formula  symmetry  system  method  remark  result
Mo<sub>2</sub>Te<sub>8</sub>VW  P3m1  -  PBEsol+DMFT  -  largest lasting moment of a d shell in the paramagnet 0.768 μB; largest instantaneous moment of a d shell 2.008 μB
CeIrSb(010) slab  Pnma  d<sub>slab</sub> = 9.1 Å  MS-B86bl  -  electron affinity 3.56 eV
HfIr<sub>2</sub>Zn  Fm-3m  Li-for-Zn substitution, 1-in-8 replacement  SOGGA  -  substitution energy 0.31 eV
YCo2Si2  I4/mmm  -  r²SCAN  -  density of states within about 0.2 eV of the Fermi level 0.474 states/eV per atom
Ir<sub>7</sub>Nb  Fm-3m  neutral vacant Ir site (next to 10 Ir and 2 Nb), 32-atom simulation cell  r²SCAN  -  mean outward shift of the defect site's first shell of neighbours -0.026 Å; largest shift of a host atom 0.110 Å
AlB<sub>3</sub>P<sub>4</sub>  R3m  S-for-P substitution (site 3 of 4), 1-in-16 replacement  GGA-PBEsol  -  substitution energy -0.66 eV
AgAuO<sub>4</sub>Pd<sub>2</sub>  P2/m  -  HSE  -  calculated widest gap near the Fermi level 0.743 eV; calculated gap between filled and empty levels 0.743 eV
Rh4Co  C2/m  -  PET-OMat-S (machine-learned potential)  -  bulk modulus 210 GPa
CaMg<sub>3</sub>Sr<sub>2</sub>(110) slab  P4/mmm  d<sub>slab</sub> = 5.7 Å  MACE-MPA-0 (machine-learned potential)  -  surface energy 0.42 J/m²
ordered AlSb<sub>0.75</sub>P<sub>0.25</sub>  P-43m  neutral vacant Al site, 32-atom simulation cell  r²SCAN  doubtful: the moment doesn't fit the electron count, so bands are partly filled on this k-mesh  net spin moment of the cell 1.817 μB; largest spin moment on one atom 0.154 μB
Au<sub>2</sub>EuGe<sub>2</sub>  I4/mmm  -  PET-OMat-S (machine-learned potential)  -  volume 21.5 Å³ per atom
Cu<sub>2</sub>Te<sub>3</sub>Ti  P2<sub>1</sub>/m  sheet, 2-layer stack  HSE12s  doubtful  calculated band gap 0.46 eV
Zr3Mn2Zn  P4/mmm  (110) surface, 9.0 Å film  r²SCAN  doubtful: it includes the strain energy of another functional's geometry  surface energy 1.48 J/m²
cotunnite HfO<sub>2</sub>  -  Re-for-Hf substitution, 1-in-8 replacement  optB86b-vdW  -  net spin moment of the cell 3.001 μB; largest spin moment on one atom 2.335 μB
Al<sub>7</sub>AsP<sub>2</sub>Sb<sub>4</sub>  R3m  Sn-for-Sb substitution (site 1 of 4), 1-in-16 replacement  GGA-PBEsol  doubtful: the moment doesn't fit the electron count, so bands are partly filled on this k-mesh  net spin moment of the cell 0.556 μB; largest spin moment on one atom 0.080 μB
Al<sub>3</sub>IrMg<sub>2</sub>  R-3m  Ag-for-Ir substitution, 1-in-8 replacement  LDA  -  density of states within about 0.4 eV of the Fermi level 0.367 states/eV per atom